DFT results

Task: estimate the rev-vdW-DF2 on r²SCAN+rVV10 geometries result for one Pt atom on free-standing pristine graphene, at 2% biaxial tension (remark: not checked against measurements; assumes that the spin changes freely).
Answer: through-sheet diffusion barrier from where the atom lands 8.68 eV

Task: estimate the RPBE on r²SCAN+rVV10 geometries result for one Co atom on free-standing monolayer 1H-WSe2 with one Se vacancy in the upper face (remark: not checked against measurements).
Answer: permeation barrier through the sheet from the upper side, relative to the adsorption site where the atom lands 2.68 eV and bottom-to-top penetration barrier (E_b) from the as-landed adsorbed state 0.89 eV

Q: What does RPBE on r²SCAN+rVV10 geometries give for Nb single atom on pristine InSe monolayer, free-standing (remark: not checked against measurements; a trap on the path costs more to leave; the highest hop lies on one face, not in the crossing)?
A: The through-sheet diffusion barrier from where the atom lands is 0.00 eV.

Q: What does r²SCAN+rVV10 give for Mn single atom + 2 V_Se2 (adjacent columns) in free-standing 1H-WSe₂ monolayer (remark: not checked against measurements; assumes that the spin changes freely; leaving the opening costs more)?
A: The through-sheet diffusion barrier from where the atom lands is 1.31 eV and the trans-sheet penetration energy barrier measured from the deepest adsorption or binding site is 1.37 eV.

Task: estimate the HSE06+rVV10 on r²SCAN+rVV10 geometries result for one W atom on free-standing monolayer 1H-WS2 with O in place of one S of the upper face (remark: not checked against measurements; a trap on the path costs more to leave; from below, a trap on the path costs more to leave; assumes that the spin changes freely).
Answer: permeation barrier through the sheet from the upper side, relative to the adsorption site where the atom lands 2.10 eV and bottom-to-top penetration barrier (E_b) from the as-landed adsorbed state 1.46 eV

Task: estimate the rev-vdW-DF2 on r²SCAN+rVV10 geometries result for single Re atom on a freestanding h-BN sheet, one layer thick, with one B atom removed (remark: not checked against measurements; leaving the opening costs more).
Answer: through-sheet diffusion barrier from where the atom lands 1.11 eV

Task: estimate the HSE06+rVV10 on r²SCAN+rVV10 geometries result for single Li atom on freestanding 1T-SnS₂ monolayer with two S vacancies at nearest sites on opposite faces (remark: not checked against measurements).
Answer: through-sheet diffusion barrier from where the atom lands 1.21 eV

Q: What does rev-vdW-DF2 on r²SCAN+rVV10 geometries give for one Sr atom on defect-free freestanding single-layer 1H-WS₂ (remark: not checked against measurements; assumes that the spin changes freely)?
A: The through-sheet diffusion barrier from where the atom lands is 7.84 eV.

Q: What does r²SCAN+rVV10 give for Ru/1H-MoTe₂ free-standing monolayer with one Te2 double vacancy, both Te atoms of a column removed (one Ru atom) (remark: not checked against measurements; assumes that the spin changes freely; leaving the opening costs more)?
A: The through-sheet diffusion barrier from where the atom lands is 0.44 eV.

Q: What does HSE06+rVV10 on r²SCAN+rVV10 geometries give for one Ta atom on free-standing monolayer h-BN with a single B vacancy whose 3 rim atoms are replaced by O (remark: not checked against measurements; a trap on the path costs more to leave; assumes that the spin changes freely)?
A: The through-sheet diffusion barrier from where the atom lands is 0.92 eV.

Task: estimate the HSE06+rVV10 on r²SCAN+rVV10 geometries result for one Bi atom on defect-free freestanding single-layer 1H-MoSe₂ (remark: not checked against measurements; assumes that the spin changes freely).
Answer: through-sheet diffusion barrier from where the atom lands 5.13 eV

Q: What does rev-vdW-DF2 on r²SCAN+rVV10 geometries give for Ca adatom on free-standing 1L 1H-MoS₂ with one V_Mo point defect (remark: not checked against measurements; a trap on the path costs more to leave; assumes that the spin changes freely; leaving the opening costs more)?
A: The through-sheet diffusion barrier from where the atom lands is 0.47 eV.

Task: estimate the HSE06+rVV10 on r²SCAN+rVV10 geometries result for one Bi atom on free-standing monolayer 1H-WS2 with a vacancy of one W and three of its S neighbours (cut from the upper face) (remark: not checked against measurements).
Answer: permeation barrier through the sheet from the upper side, relative to the adsorption site where the atom lands 1.92 eV and bottom-to-top penetration barrier (E_b) from the as-landed adsorbed state 1.81 eV

Task: estimate the HSE06+rVV10 on r²SCAN+rVV10 geometries result for single Co atom on freestanding 1T-SnS₂ monolayer with two S vacancies at nearest sites on opposite faces (remark: not checked against measurements).
Answer: through-sheet diffusion barrier from where the atom lands 1.25 eV

Task: estimate the RPBE on r²SCAN+rVV10 geometries result for one Mo atom on free-standing pristine monolayer 1H-MoS2 (remark: not checked against measurements; the saddle is unconfirmed; a trap on the path costs more to leave; assumes that the spin changes freely).
Answer: through-sheet diffusion barrier from where the atom lands 2.33 eV

Q: What does r²SCAN+rVV10 give for Fe adatom on free-standing 1L 1H-WSe₂ with one V_W point defect (remark: not checked against measurements; the atom falls into the opening, which then holds it; leaving the opening costs more)?
A: The permeation barrier through the sheet from the upper side, relative to the adsorption site where the atom lands is 0.00 eV and the bottom-to-top penetration barrier (E_b) from the as-landed adsorbed state is 0.00 eV.